Calculated properties

* Ta₃Nb₅As₃P₅ [P1, #1], substitutional Bi impurity at the P site (next to 6 Nb), 1 out of 10: HISS density of states within about 0.4 eV of the Fermi level 0.144 states/eV per atom
* Y₂PtGa₈ [P4/mmm, #123], neutral Ga-site vacancy (site 2 of 3), 33-site supercell: GGA-PBEsol density of states within about 0.4 eV of the Fermi level 0.342 states/eV per atom
* MnAu₂Al [P6₃/mmc, #194], neutral interstitial O atom, 32-site supercell: HSE density of states within about 0.4 eV of the Fermi level 0.220 states/eV per atom, spin polarisation near the Fermi level 7.98 %, largest spin moment on one atom 4.561 μB
* Hf₂TiNbSi₈ [C222, #21]: r²SCAN density of states within about 0.4 eV of the Fermi level 0.251 states/eV per atom